Simulation summary

At the hybrid DFT (HSE06) level, N on O's site in rutile GeO2 (space group P42/mnm) (charge 0, spin 1/2, about C2v symmetry) shows a N↑ − N↓ summed over all Ge atoms of -0.02 electrons, a N↑ − N↓ summed over all N atoms of 0.90 electrons and a N↑ − N↓ summed over all O atoms of 0.12 electrons.